DFT results

We ran optPBE-vdW on HfZrSe10 in Amm2 (-2.4% biaxial strain in the (001) plane) and found that its volume per atom is 26.4 Å^3/atom.

When C12H12N2S2 in P-1 is calculated with r2SCAN+D3(BJ), the volume per atom is 10.2 Å^3/atom.

We ran SCAN on Al2GeSe in I-42d (at 4 GPa) and found that its volume per atom is 22.4 Å^3/atom.

When rock-salt LuBi in Fm-3m (-1.5% uniaxial strain along [001]) is calculated with WC, the volume per atom is 28.6 Å^3/atom.

When SrFeBi2O6 in R3 (+3% uniaxial strain along [0001]) is calculated with r²SCAN, the volume per atom is 14.8 Å^3/atom.

When Cd3Hg2ZnTe6 in P3m1 is calculated with MACE-MPA-0 (machine-learned potential), the volume per atom is 35.7 Å^3/atom.

When Zr3TiO8 in P-43m is calculated with MACE-MPA-0 (machine-learned potential), the volume per atom is 11.3 Å^3/atom.

When BeZn3S3Se in P3m1 is calculated with PBEsol, the volume per atom is 18.7 Å^3/atom.